Ca$_2$CrMnO$_6$ in P2$_1$/c | r²SCAN+U (remark: the magnetic order is undecided) | largest atomic moment: 2.48 μB | magnetisation: 0.11 T | lead of parallel spins over the best other order: -29 meV per magnetic atom